Simulation summary

An In atom (neighbours O at 2.05, 2.06, 2.10 and 2.11 Å; H at 2.43 Å; nearest metal Zn at 3.18 Å; 2.43 Å from the defect) at interstitial H (charge 0; as H on metal; nearest metals Zn at 1.7 Å, In at 2.4 Å, Zn at 2.7 Å, Zn at 3.0 Å and Zn at 3.8 Å) in low-density a-InGaZnO4 (ρ = 5.53 g/cm³) was studied in LAK on r2SCAN geometries (remark: a learned potential made the glass; the structure isn't a minimum in HSE06; the isotropic part lacks core polarization; this form is never the stable one in HSE06), where its Fermi contact term for ¹¹⁵In equals -124 MHz, its A_min(¹¹⁵In) (hyperfine principal value of smallest magnitude) equals -120 MHz, its principal value of A(¹¹⁵In) with the second-largest magnitude equals -125 MHz and its largest-magnitude principal value of the ¹¹⁵In hyperfine tensor equals -128 MHz.